Calculated properties

Q: What does r²SCAN+rVV10 give for a shorted capacitor of wurtzite Al0.67Sc0.33N (0001) between Ti-ended TiN(111) electrodes (8 cation planes thick, ordered alloy with zigzag chains of the rarer cation, at -1% biaxial strain, rock-salt TiN strained to fit the film, abrupt single-domain model, at the interface that the polarization points away from) (remark: not checked against measurements; the electrode is strained by up to 6.5%)?
A: The surface density of contacts between the film's Sc and the electrode's Ti is 14.8 per nm², the smallest interatomic separation between film-side Sc and electrode-side Ti is 2.70 Å and the interatomic distance averaged over Sc(film)···Ti(electrode) contacts is 3.18 Å.